With PBE+D3(BJ), we obtain for monoclinic As2SeTe2 (C2/m, #12) a minimum pair distance r_min around Te sites of 2.654 angstrom.